Simulation summary

Within r²SCAN, W occupying Si sites at the coincidence-lattice interface of tetragonal WSi$_{2}$(110) against Ta-terminated TaN(0001) (WC structure) (one antisite in an interface area of 0.71 nm², surface-cell ratio 4:9, relative rotation 0.2°, mismatch accommodated in TaN (3.1%, 2.3%)) (remark: not checked against measurements; an idealized interface, with no sites tried inside the TaN; the host has moments that may be an artifact; the conductor would break within itself first) is found to have a free-surface segregation energy from a substitutional site in bulk WSi2 (negative if bound) (antisite atom on the TaN fracture surface) of -1.03 eV.
Within r²SCAN, Al substituting for Si at the coincidence interface of tetragonal WSi2(110) with Ti-terminated TiN(111) (one solute atom per 0.71 nm², matched at 4:9 surface cells, rotated by 0.2°, TiN strained by 1.2% and 0.4%) (remark: not checked against measurements; an idealized interface, with no sites tried inside the TiN; the conductor would break within itself first) is found to have a free-surface segregation energy from a substitutional site in bulk WSi2 (negative if bound) (solute on the TiN fracture surface) of 1.34 eV.